Computed values

1. SnS (P63mc): r²SCAN formation energy per atom -0.37 eV atom⁻¹ [experiment: SnS (Pnma): formation enthalpy = -100 kJ/mol (298 K)]